PtTe2 (P-3m1), Ru substituting for Pt, 1 in 9 by r²SCAN-L -> DOS near EF (about ±0.4 eV) 0.337 states/eV per atom
Sc2GaAl5N8 (Cm), neutral Al vacancy (site 4 of 4), 64-atom cell, μi = μi(pure element) by DFT-PBEsol -> formation enthalpy 9.10 eV
Mg2RuCoSb2 (C2/c) by DFT-PBEsol -> DOS near EF (about ±0.4 eV) 0.586 states/eV per atom, spin polarization around the Fermi energy -0.51 %, highest spin magnetic moment among all atomic sites 0.479 μ_B
Sc2TiRh5B2 (P4/mbm), Se substituting for B, 1 in 8 by DFT-PBEsol -> DOS near EF (about ±0.4 eV) 0.346 states/eV per atom
TiNiGe, film, in (110) orientation,, about 8 Å thick, orientation given in the ordered crystal's axes, with tin in place of the outermost germanium by optB88-vdW -> DOS near EF (about ±0.2 eV) 0.623 states/eV per atom
BaMg5Ga2 (Immm) by mBEEF -> DOS near EF (about ±0.2 eV) 0.395 states/eV per atom
Zr4CN (I41md) by PET-OMat-S (machine-learned potential) -> Hill shear modulus 84.68 GPa, Hill Young's modulus EH 216.2 GPa, elastic stiffness c11 275.8 GPa, elastic stiffness c12 95.28 GPa, elastic stiffness c13 104.2 GPa, elastic stiffness c33 295.8 GPa
CdZnSiGeAs4 (I-4) by DFT-PBEsol -> volume per atom 23.2 Å3/atom
Pd2Au3In8 (Cmmm), (010) face, thickness t = 13.0 Å by DFT (r2SCAN) -> electron work function 4.36 eV
HBiSe2O6 (Cmc21), 2D form, 3L by r²SCAN+D3(BJ) (remark: doubtful: the cell may not be fully relaxed) -> calculated lowest direct bandgap 3.295 eV
ZrMo2VS8 (Pmm2), Cl at the S position (next to 2 Mo and 1 V), 1/16 substitution by optB88-vdW -> DOS near EF (about ±0.4 eV) 0.452 states/eV per atom
V3Rh2Pt (P4/mmm) by optB88-vdW (remark: doubtful: it includes the strain energy of another functional's geometry) -> ΔHf -0.43 eV per atom
Hf2TiSnZn2N2 (Amm2) by DFT (r2SCAN) -> average distance d_avg from Sn to the 4 nearest atoms 2.460 Å
MnS2O6F2 (P-3), neutral Cu interstitial, 33-atom cell by r²SCAN+rVV10 -> highest spin magnetic moment among all atomic sites 4.463 μ_B
La2PdAs2 (P63/mmc), neutral La interstitial, simulation box of 30 atoms by optB88-vdW -> DOS near EF (about ±0.4 eV) 0.324 states/eV per atom
HfSnS3Se (Imm2), (110) face, thickness t = 10.4 Å by TASK -> calculated band gap 1.51 eV